Computed values

Task: estimate the r2SCAN+rVV10 result for the RuAl(110)/ML MoSSe (S side down) contact.
Answer: unrelaxed work of adhesion 1.649 J m-2, interfacial separation d_int 2.249 Å, work function Φ of the contact 4.835 eV and vacuum level (VL) shift due to the added sheet -0.562 eV

Task: estimate the DFT (r2SCAN) result for a largely disordered CaMo gate on amorphous Al2O3, with 2 O/nm² at the interface (remark: a learned potential made the glass; this method failed its lab check).
Answer: effective work function 3.222 eV

Q: What does r2SCAN+rVV10 with HSE06 band edges give for F-43m InP(100) on I-42d ZnSnP2(100), fit 3 (remark: not checked against measurements)?
A: The valence-band edge of InP above that of ZnSnP2 is -0.13 eV and the conduction-band edge of InP above that of ZnSnP2 is -0.46 eV.

Task: estimate the DFT (r2SCAN) result for a crystalline Nb3Mg gate on amorphous HfO2, with 7 O/nm² at the interface (remark: a learned potential made the glass).
Answer: metal work function after separation from the dielectric 3.666 eV and unrelaxed W_sep 2.437 J m-2

Q: What does DFT (r2SCAN) give for a Ta2Co contact on ZnO(0001)?
A: The interface energy E_int is -1.90 J m-2.

Q: What does r2SCAN+rVV10 give for pyrite CoS2(100) on top of CaF2-type NiSi2(110)?
A: The work of separation is 0.90 J m-2, the d_min (film–substrate) is 2.20 Å and the work function of CoS2 minus that of NiSi2 is 0.16 eV.

Q: What does r2SCAN with HSE06 band edges give for a Ti3Pd5 contact on AlP(110) (remark: this method failed its lab check)?
A: The electron Schottky barrier is 0.73 eV and the hole Schottky barrier is 1.53 eV.

Q: What does r2SCAN+rVV10 give for orthorhombic Li2PdO2(001) on top of orthorhombic GeS(100)?
A: The work of separation is 0.49 J m-2, the d_min (film–substrate) is 2.26 Å and the interfacial dipole is -1.10 eV.

Q: What does r2SCAN+rVV10 give for cubic NiAl(110) on top of cubic Y3Al5O12(110)?
A: The d_min (film–substrate) is 1.70 Å.

Q: What does r2SCAN+rVV10 give for β-SiB3(010) on top of trigonal TiS2(0001)?
A: The work of separation is 1.07 J m-2, the d_min (film–substrate) is 2.16 Å and the interfacial dipole is -0.37 eV.

Q: What does r2SCAN+rVV10 give for rutile-structured TiO2(101) covered by Ag(001)?
A: The equilibrium interface separation d_eq is 2.14 Å.

Task: estimate the r2SCAN+rVV10 with dielectric-dependent hybrid r2SCAN band edges result for the cubic InP(110)/tetragonal AlInAs2(100) [zincblende (110)] interface (remark: not checked against measurements).
Answer: valence-band edge of InP above that of AlInAs2 -0.24 eV and conduction-band edge of InP above that of AlInAs2 -0.30 eV

Task: estimate the hybrid DFT (HSE06) result for As_Si at the TiSi(101)/Si(001) interface (1.69 × 10¹⁴ atoms per square centimeter) (remark: a nearly equal site gives another shift; an idealized interface; the same calculation in r2SCAN failed its lab check).
Answer: energy on the substitutional site in the interior of Si relative to the main interface site 0.83 eV, energy at the substitutional site in the third Si atomic layer relative to the main interface site 0.38 eV, energy change on moving the impurity from the main interface site to a substitutional site in the second atomic layer of Si 0.00 eV, relative energy E_rel at the silicon site in the 1st atomic plane of TiSi (main interface site taken as zero) 0.09 eV and energy change on moving the impurity from the main interface site to the Si site in the bulk of TiSi 0.39 eV

Task: estimate the r2SCAN+rVV10 with HSE06 band edges result for the orthorhombic perovskite BaTiO3(100)/tetragonal MnO2(100) interface.
Answer: valence-band edge of BaTiO3 above that of MnO2 -0.66 eV and conduction-band edge of BaTiO3 above that of MnO2 1.08 eV

As measured, the interface of AlAs with GaAs has a valence band offset of 0.45 eV (GaAs's edge is the higher, summary of experimental conduction and valence offsets).
Task: estimate the hybrid DFT (HSE06) result for the cubic AlAs(110)/cubic GaAs(110) interface.
Answer: valence-band edge of AlAs above that of GaAs -0.55 eV

Q: What does DFT (r2SCAN) give for W2B on α-Ga2O3(0001)?
A: The interface energy E_int is 2.20 J m-2.